Within r2SCAN, yttrium copper silver antimonide (Y₂CuAgSb₄) [No. 121] (non-spin-polarized) is found to have a density ρ of 7.09 g/cm^3, a cohesive energy (E_coh) of 3.74 eV per atom and a DOS(EF) of 0.265 per eV per atom. chromium ruthenium chloride (CrRuCl₆) [No. 189] was studied in r²SCAN+U, where its density ρ equals 3.01 g/cm^3 and its E_compound − E_competing phases equals 26 meV/atom. Within r2SCAN, EuMgSiO4 [I-4] is found to have a density ρ of 4.65 g/cm^3, an E_compound − E_competing phases of 118 meV/atom and a cohesive energy (E_coh) of 5.89 eV per atom. Within r²SCAN+U, potassium barium manganese oxide (KBaMnO₄) [No. 62] is found to have a density ρ of 4.23 g/cm^3 and an E_compound − E_competing phases of -23 meV/atom. MoOF₂ [No. 74] was studied in r²SCAN+U, where its density ρ equals 3.81 g/cm^3 and its E_compound − E_competing phases equals 169 meV/atom. Within r2SCAN, lithium europium aluminum hydride (LiEuAlH₆) [No. 216] is found to have a density ρ of 3.31 g/cm^3, an E_compound − E_competing phases of 26 meV/atom and a cohesive energy (E_coh) of 2.77 eV per atom. potassium gadolinium fluoride (K₃GdF₆) [No. 164] was studied in r²SCAN+rVV10, where its density ρ equals 3.77 g/cm^3 and its cohesive energy (E_coh) equals 4.80 eV per atom. lithium manganese oxide (LiMnO₄) [No. 63] was studied in r2SCAN, where its density ρ equals 2.93 g/cm^3, its E_compound − E_competing phases equals 146 meV/atom and its cohesive energy (E_coh) equals 4.20 eV per atom. the Sc-Ti-Ni-In compound Sc₂Ti₃Ni₉In₅ [No. 5] was studied in r2SCAN, where its density ρ equals 7.79 g/cm^3, its E_compound − E_competing phases equals 48 meV/atom, its cohesive energy (E_coh) equals 4.40 eV per atom and its DOS(EF) equals 0.67 per eV per atom. Within r2SCAN, Li₂SiO₃ [No. 9] is found to have a density ρ of 2.55 g/cm^3, an E_compound − E_competing phases of 37 meV/atom and a cohesive energy (E_coh) of 5.42 eV per atom. Experiment gives Li2SiO3 (Cmc21) a density of 2530 kg/m³ (298 K, theoretical density). CsLuO2 [R-3m] was studied in r2SCAN, where its density ρ equals 7.98 g/cm^3, its E_compound − E_competing phases equals 1 meV/atom and its cohesive energy (E_coh) equals 5.53 eV per atom. Experimentally, CsLuO2 (phase not stated) has a density of 7.8 g/cm³. Within r²SCAN+U, Cr2F5 [C2/c] is found to have a density ρ of 3.70 g/cm^3. cesium zinc cobalt sulfide (Cs₂ZnCo₂S₄) [No. 134] was studied in r2SCAN, where its density ρ equals 4.30 g/cm^3, its E_compound − E_competing phases equals 47 meV/atom and its cohesive energy (E_coh) equals 3.59 eV per atom. Within r²SCAN+rVV10, IrOF₄ [No. 87] is found to have a density ρ of 6.38 g/cm^3, an E_compound − E_competing phases of 25 meV/atom and a cohesive energy (E_coh) of 3.76 eV per atom. tungsten sulfide (WS₂) [No. 194] was studied in PBE, where its density ρ equals 6.29 g/cm^3, its E_compound − E_competing phases equals -833 meV/atom and its cohesive energy (E_coh) equals 5.67 eV per atom. Measurements on WS2 (C7, P63/mmc) find a density of 7.5 g/cm³. LiVO(AsO₄) [No. 67] was studied in r²SCAN+U, where its density ρ equals 3.73 g/cm^3 and its E_compound − E_competing phases equals 45 meV/atom. Within PBE, yttrium platinum phosphide (YPtP) [No. 194] is found to have a density ρ of 9.07 g/cm^3, an E_compound − E_competing phases of 10 meV/atom, a cohesive energy (E_coh) of 5.77 eV per atom and a DOS(EF) of 0.46 per eV per atom. the Zr-V-Fe compound Zr₂VFe₃ [No. 194] was studied in r2SCAN, where its density ρ equals 7.22 g/cm^3, its E_compound − E_competing phases equals 15 meV/atom, its cohesive energy (E_coh) equals 5.15 eV per atom and its DOS(EF) equals 0.70 per eV per atom. scandium chromium fluoride (ScCrF₅) [No. 11] was studied in r²SCAN+U+rVV10, where its density ρ equals 3.11 g/cm^3 and its E_compound − E_competing phases equals 37 meV/atom. Within r2SCAN, Ra2Mn2O5 [I4/mmm] is found to have a density ρ of 8.09 g/cm^3 and a cohesive energy (E_coh) of 5.00 eV per atom. Within r2SCAN, the U-Co-Ga compound UCo₂Ga₂ [No. 139] is found to have a density ρ of 10.18 g/cm^3, a cohesive energy (E_coh) of 4.33 eV per atom and a DOS(EF) of 0.925 per eV per atom. sodium nickel cobalt oxide (Na₂NiCoO₄) [No. 13] was studied in r2SCAN, where its density ρ equals 4.97 g/cm^3, its E_compound − E_competing phases equals 7 meV/atom and its cohesive energy (E_coh) equals 4.35 eV per atom. Within r²SCAN+U, cobalt oxide (Co₂O₃) [No. 148] is found to have a density ρ of 6.00 g/cm^3. In experiments on Co2O3 (phase not stated), the density is 5.18 g/cm³ (given as specific gravity). silver fluoride (Ag₂F₃) [No. 62] was studied in r2SCAN, where its density ρ equals 6.20 g/cm^3 and its cohesive energy (E_coh) equals 2.93 eV per atom. Within r2SCAN, copper oxide (Cu₉O₈) [No. 10] is found to have a density ρ of 5.57 g/cm^3, a cohesive energy (E_coh) of 4.04 eV per atom and a DOS(EF) of 0.101 per eV per atom. Within r²SCAN+U, Cs9Mn5F24 [P4/mmm] is found to have a density ρ of 4.34 g/cm^3 and an E_compound − E_competing phases of 24 meV/atom. ScCuGe [R3m] (no spin) was studied in r2SCAN, where its density ρ equals 5.99 g/cm^3, its cohesive energy (E_coh) equals 4.54 eV per atom and its DOS(EF) equals 0.22 per eV per atom. Y₄SbO₄Br [No. 65] was studied in r²SCAN+rVV10, where its density ρ equals 5.53 g/cm^3, its E_compound − E_competing phases equals 2 meV/atom and its cohesive energy (E_coh) equals 6.52 eV per atom. SrCrP [P4/nmm] was studied in r²SCAN+rVV10, where its density ρ equals 3.88 g/cm^3, its E_compound − E_competing phases equals 71 meV/atom, its cohesive energy (E_coh) equals 3.87 eV per atom and its DOS(EF) equals 0.41 per eV per atom. sodium thallium vanadium selenide (NaTl₂VSe₄) [No. 121] was studied in r²SCAN+rVV10, where its density ρ equals 5.73 g/cm^3, its E_compound − E_competing phases equals 100 meV/atom, its cohesive energy (E_coh) equals 3.38 eV per atom and its DOS(EF) equals 0.13 per eV per atom. Within r2SCAN, the Co-W-Al compound Co₂WAl [No. 225] is found to have a density ρ of 10.83 g/cm^3, a cohesive energy (E_coh) of 5.45 eV per atom and a DOS(EF) of 0.44 per eV per atom. manganese uranium oxide (MnUO₄) [No. 65] was studied in PBE+U, where its density ρ equals 7.24 g/cm^3. In the lab, MnUO4 (Imma) shows a density of 7.54 g/cm³ (X-ray density).